{"compound": "SmCsSe2 (samarium cesium selenide)", "space_group": "R-3m, rhombohedral", "method": "hybrid DFT (HSE06)", "mean density of states in a window of roughly ±0.4 eV centred on EF [states/eV per atom]": 0.646, "spin polarization ratio near the Fermi energy [%]": 82.82, "largest atomic spin magnetic moment [μB]": 5.411}
{"compound": "YCu2P2", "space_group": "P4/nmm", "method": "MS0", "mean density of states in a window of roughly ±0.4 eV centred on EF [states/eV per atom]": 0.230}
{"compound": "GeIr4Sb3Sr2", "space_group": "P-4m2, tetragonal", "system": "neutral germanium antisite on the iridium site (GeIr) (site 3 of 3), periodic cell with 30 atoms", "method": "DFT (r2SCAN)", "mean density of states in a window of roughly ±0.4 eV centred on EF [states/eV per atom]": 0.503}
{"compound": "CaScZn4", "space_group": "F-43m", "system": "Lu substituting for Sc, 1 in 4", "method": "r2SCAN+D3(BJ)+SOC", "mean density of states in a window of roughly ±0.4 eV centred on EF [states/eV per atom]": 0.454}